crystal; theory; remark; bond dissociation energy at 0 K [eV]
reaction FeBr2(CO)4(g) → FeBr(CO)4(g) + Br(g); PBE0-D3(BJ)//ωB97X-D3(BJ); "not checked against measurements; the double hybrid and the other functionals disagree"; 1.99